Computed values

## TiPd2 (Immm)
DFT (r2SCAN) results
450 nm reflectance: 52 %
550 nm reflectance: 51 %
633 nm reflectance: 47 %
650 nm reflectance: 48 %

## Ca2RhSnGe (C2/m)
DFT (r2SCAN) results
density of states at the Fermi energy including spin-orbit interaction: 0.38 per eV per atom

## Sr2Ir4Sn3Bi (P-4m2)
DFT (r2SCAN) results
small-sphere absorption in water over the 400–700 nm range: 23 μm²/μm³
small-sphere absorption in water over the 700–1350 nm range: 4.9 μm²/μm³

## La4Pd12Au (Im-3m)
DFT (r2SCAN) results
avg. Bader vol. (La): 19.6 Å3
avg. Bader vol. (Pd): 18.8 Å3
avg. Bader vol. (Au): 21.0 Å3

## Pd6Si5 (P2_1/m)
DFT (r2SCAN) results
mean Bader charge on palladium atoms: -0.62 e
mean Bader charge on silicon atoms: 0.74 e

## La3Pd7Ag2 (R-3m)
DFT (r2SCAN) results
450 nm reflectance: 53 %
550 nm reflectance: 54 %
633 nm reflectance: 56 %
650 nm reflectance: 56 %

## ScPt5B (P4/mmm)
DFT (r2SCAN) results
real permittivity ε′ at 633 nm: 13
ε2 at 633 nm: 23

## Mg31NiO32 (Pm-3m)
r2SCAN+U results
V/N: 9.3 Å3/atom

## Ca2ScInO (P4/mmm)
DFT (r2SCAN) results
Vzz(Ca): -1.61 ×10²¹ V/m²
Ca quadrupolar asymmetry parameter ηQ: 0.66
Ca NQCC (absolute value): 1.59 MHz
highest-frequency Ca NQR line: 0.325 MHz
Vzz(Sc): -2.32 ×10²¹ V/m²
Sc quadrupolar asymmetry parameter ηQ: 0.00

## Ca3Zn2In (P4/mmm)
DFT (r2SCAN) results
ρ × λ (worst axis): 15.9 ×10⁻¹⁶ Ω m²

## aluminum (R-3m)
DFT (r2SCAN) results
mean Bader charge on aluminum atoms: 0.00 e

## La6Ni2Cu (Immm)
DFT (r2SCAN) results
closest La–Ni contact distance: 2.74 Å
closest La–Cu contact distance: 2.99 Å

## Ba2Cu2As3 (Cmcm)
r2SCAN+rVV10 results
ε2 at 0.5 eV excluding the intraband (Drude) term: 23
ε2 at 0.75 eV excluding the intraband (Drude) term: 12
ε2 at 1 eV excluding the intraband (Drude) term: 9.5
ε2 at 1.25 eV excluding the intraband (Drude) term: 6.7
ε2 at 1.5 eV excluding the intraband (Drude) term: 6.7
ε2 at 2 eV excluding the intraband (Drude) term: 9.2

## BaLa2Ge2S8 (Cc)
r2SCAN+rVV10 results
number of electrons in occupied 5p states per Ba atom: 6.0
occupied Ba 5p band center relative to the valence band maximum: -11.75 eV
number of electrons in occupied 5d states per La atom: 1.6
number of electrons in occupied 4f states per La atom: 0.2
occupied La 4f band center relative to the valence band maximum: -1.30 eV
number of electrons in occupied 4s states per Ge atom: 1.2

## BaMg2Ag2Ga2 (R-3m)
DFT (r2SCAN) results
Fermi-level DOS projected onto Ba 5d orbitals (per eV per Ba atom): 0.56
Fermi-level DOS projected onto Ag 4d orbitals (per eV per Ag atom): 0.079
Fermi-level DOS projected onto Ga 4s orbitals (per eV per Ga atom): 0.041
Fermi-level DOS projected onto Ga 4p orbitals (per eV per Ga atom): 1.29

## layered perovskite Sr2RuO4 (I4/mmm)
DFT (r2SCAN) results
Ru NQCC (absolute value): 32.3 MHz
highest-frequency Ru NQR line: 9.68 MHz

## Ce3In (Pm-3m)
DFT (r2SCAN) results
V/N: 29.4 Å3/atom

## dehydrated K-natrolite (K2Al2Si3O10)
DFT (r2SCAN) results
E_f: -3.01 eV atom⁻¹

## Au2In3Sn (R3m)
DFT (r2SCAN) results
unscreened Drude ħω_p: 6.66 eV
lowest plasmon energy: 11.88 eV
plasmonic quality factor −ε1/ε2 at 633 nm: 0.50
solar absorptance at zero transmittance: 26 %
daylight transmittance of a 10 nm film: 12 %
width of the photon-energy range with hyperbolic dispersion: 0.00 eV

## CsLiRuF6 (P312)
DFT (r2SCAN) results
avg. Bader vol. (Cs): 36.7 Å3
avg. Bader vol. (Li): 3.0 Å3
avg. Bader vol. (Ru): 10.7 Å3
avg. Bader vol. (F): 15.9 Å3

## CoNiGa2 (P4/mmm)
DFT (r2SCAN) results
mean Bader charge on cobalt atoms: -0.26 e
mean Bader charge on nickel atoms: -0.38 e
mean Bader charge on gallium atoms: 0.32 e

## Ba4BiPO (I4mm)
r2SCAN+rVV10 results
conduction-band effective mass parallel to the ab plane: 0.21 m0
electron effective mass along c: 1.1 m0

## Hf2ZrS6 (C2/m)
r2SCAN+rVV10 results
linear pressure coefficient of Eg: -188 meV/GPa
calculated bandgap volume deformation potential αV: 5.15 eV
calculated logarithmic volume derivative of the minimum direct bandgap: 4.73 eV
hydrostatic bulk modulus: 27.4 GPa

## Ti5Ga (P-62m)
DFT (r2SCAN) results
Drude plasma energy ħΩ_p: 2.63 eV
rms Fermi velocity ⟨v_F²⟩^(1/2): 2.37 ×10⁵ m/s
figure of merit ρ0λ: 17.4 ×10⁻¹⁶ Ω m²
lowest plasma frequency ωp: 2.48 eV
plasma frequency along the direction where it is highest: 2.92 eV
electrical resistivity times electron mean free path (ρ·λ) for transport along the best axis: 15.0 ×10⁻¹⁶ Ω m²